| Formula | Case | Functional | Remark | Binding energy (positive if bound) relative to interstitial F 5.1 Å into the amorphous Al2O3 (Fermi level at the CBM of Ge) [eV] |
|---|---|---|---|---|
| oxygen vacancy with added fluorine near the interface between Al2O3 and (001) germanium | depth 0.4 Å into a-Al2O3 above interface 1, the upper Ge(001) face | DFT-r2SCAN | one site in one model; includes a wider rearrangement of the stack; its depth differs with its charge; not checked against measurements | 0.72 |